DFT results

compound & space group & case & functional & result \\
\hline
VNbO$_{4}$ & #65 & biaxially strained by +2% in the (010) plane & PBEsol & longest V bond length in the first coordination shell 2.003 angstrom; strain perpendicular to the (010) plane -0.923 % \\
stannite Cu2ZnGeSe4 & I-42m & at 4 GPa & PBE & ΔV/V -5.699 % \\
TiSSe & #187 & cell parameters taken from MoSSe & SCAN & calculated bandgap energy 0.00 eV \\
ordered Ge$_{0.875}$Sn$_{0.125}$ & #156 & - & SevenNet-l3i5 (machine-learned potential) & V/N 25.1 Å^3/atom \\
GaTaC2 & P63mc & - & PET-OMat-S (machine-learned potential) & shear modulus (VRH average) 59.39 GPa; Young's modulus (Voigt–Reuss–Hill average) 157.6 GPa; elastic stiffness coefficient c$_{11}$ 285.9 GPa; elastic stiffness coefficient c$_{12}$ 139.8 GPa; elastic stiffness coefficient c$_{13}$ 112.8 GPa; elastic stiffness coefficient c$_{33}$ 154.2 GPa \\
ordered Zn$_{0.5}$Hg$_{0.5}$S & #156 & - & PBE & Debye temperature Θ$_{D}$ from the average sound velocity 224.3 K \\
ordered Sn$_{0.5}$Si$_{0.5}$O$_{2}$ & #65 & +4.5% shear, axes [100] and [010] & PBEsol & ΔE vs. the undeformed cell 3.910 meV/atom; stress in shear 2.818 GPa \\
tin carbide & #225 & - & PET-MAD-S 1.6 (machine-learned potential) & polycrystalline longitudinal elastic wave velocity v$_{l}$ 6.116 km s⁻¹; v$_{t}$ (polycrystal) 3.703 km s⁻¹; Debye temperature Θ$_{D}$ from the average sound velocity 513.6 K \\
Ti$_{3}$MoSi$_{4}$ & #47 & biaxially strained by -2.25% in the (010) plane, cell otherwise fixed & PBEsol & mean nearest-neighbour distance 2.503 angstrom; d$_{min}$(Si–first shell) 2.493 angstrom; longest Si bond length in the first coordination shell 2.842 angstrom \\
ordered AlP$_{0.5}$As$_{0.5}$ & #8 & - & PET-OMat-S (machine-learned potential) & lowest optical phonon frequency at Γ (imaginary shown as negative) 80.98 cm^-1 \\
cuprite (cuprous oxide) & - & biaxially strained by +2.4% in the (111) plane & optB88-vdW & ΔE vs. the undeformed cell 0.473 meV/atom; average in-plane stress (tensile positive) 0.023 GPa \\
MgPbS$_{2}$ & #59 & - & HSE06@PBE & calculated bandgap energy 1.67 eV \\